Computed values

We ran HSE06 on a Sc-for-Si substitution complexed with a vanadium-for-Si substitution in 4H-SiC (4H polytype, charge +1, spin 1/2, on the quasi-cubic site of Si and the quasi-cubic site of Si, about C1 symmetry, nucleus: Sc with 5 C at 2.08 to 2.94 Å, part of the defect, 2.17 Å from the atom with the most spin) (remark: transition-metal guests' couplings missed their lab check) and found that its ⁴⁵Sc isotropic hfc constant is 74.5 MHz and its (A∥ − a_iso)/2 for the ⁴⁵Sc nucleus is 29.8 MHz.
We ran DD-PBE0 on HSE06 geometries on a Sc-for-Hf substitution complexed with a Sr-for-Hf substitution in HfZrO₄ (Pc, monoclinic) (polar orthorhombic phase, Hf and Zr in alternate (001) planes, charge 0, spin 1/2, about C1 symmetry, nucleus: Sc with 7 O at 2.02 to 2.27 Å, part of the defect, 3.75 Å from the atom with the most spin) (remark: transition-metal guests' couplings missed their lab check; a lower, rearranged state exists) and found that its ⁴⁵Sc isotropic hfc constant is -0.03 MHz and its (A∥ − a_iso)/2 for the ⁴⁵Sc nucleus is 0.26 MHz.
We ran HSE06 on F on O's site next to Sc on Hf's site in HfO2 (Pca21) (charge +1, spin 1/2, on the O site with 3 Hf at a mean 2.10 Å, about C1 symmetry, nucleus: Sc with 6 O at 2.08 to 2.27 Å and 1 F at 2.15 Å, part of the defect, 2.27 Å from the atom with the most spin) (remark: transition-metal guests' couplings missed their lab check; a lower, rearranged state exists; the electron may be partly the host's own) and found that its ⁴⁵Sc isotropic hfc constant is -8.65 MHz and its (A∥ − a_iso)/2 for the ⁴⁵Sc nucleus is 0.86 MHz.
When Sc on a lattice site in C (Fd3̄m, cubic) (charge 0, spin 1/2, about Cs symmetry, nucleus: Sc with 12 C at 1.86 to 2.64 Å, part of the defect, 1.86 Å from the atom with the most spin) is calculated with HSE06 (remark: transition-metal guests' couplings missed their lab check; the orbital term is left out, and may be large), the ⁴⁵Sc isotropic hfc constant is -12.1 MHz and the (A∥ − a_iso)/2 for the ⁴⁵Sc nucleus is 66.2 MHz.
We ran HSE06 on a Mg-for-Al substitution complexed with a Sc-for-Al substitution in AlN (charge 0, spin 1/2, about Cs symmetry, nucleus: Sc with 4 N at 2.04 to 2.05 Å, part of the defect, 4.98 Å from the atom with the most spin) (remark: transition-metal guests' couplings missed their lab check) and found that its ⁴⁵Sc isotropic hfc constant is 11.8 MHz and its (A∥ − a_iso)/2 for the ⁴⁵Sc nucleus is 2.40 MHz.
We ran DD-PBE0 on HSE06 geometries on Sc on La's site in hexagonal La2O3 (P-3m1) (charge +1, spin 1/2, about Cs symmetry, nucleus: Sc with 4 O at 1.99 to 2.02 Å, part of the defect, 3.15 Å from the atom with the most spin) (remark: transition-metal guests' couplings missed their lab check) and found that its ⁴⁵Sc isotropic hfc constant is -8.44 MHz and its (A∥ − a_iso)/2 for the ⁴⁵Sc nucleus is -0.43 MHz.
When a Sc-for-Zr substitution complexed with an Y-for-Zr substitution in monoclinic ZrO₂ (P2₁/c, monoclinic) (charge -1, spin 1/2, about C1 symmetry, nucleus: Sc with 7 O at 2.08 to 2.28 Å, part of the defect, 2.15 Å from the atom with the most spin) is calculated with PBEsol on HSE06 geometries (remark: transition-metal guests' couplings missed their lab check; this charge is never the stable one), the ⁴⁵Sc isotropic hfc constant is -9.62 MHz and the (A∥ − a_iso)/2 for the ⁴⁵Sc nucleus is 0.20 MHz.